Simulation summary

hydroxylated α-Al₂O₃(0001) (15.3 bridging OH per nm²) with adsorbed SH, molecularly adsorbed at 0.73 per nm²; r2SCAN+rVV10; shortest bond from adsorbate S to surface O 2.50 Å; shortest hydrogen bond (O-H···S, from the surface's H to the acceptor) 2.63 Å; largest change in S-H bond length on adsorption -0.001 Å
atomic S adsorbed on α-cristobalite SiO2(101) with 2.4 OSiMe3 and 2.4 OH per nm², adsorbate loading of 0.61 per nm²; r2SCAN+rVV10 (remark: distant slab atoms move, so it may depend on the cell's size; one of several forms of this termination; at best metastable, as a reacted form is lower in r2SCAN+rVV10); shortest bond from adsorbate S to surface O 1.81 Å; shortest hydrogen bond (O-H···S, from the surface's H to the acceptor) 2.16 Å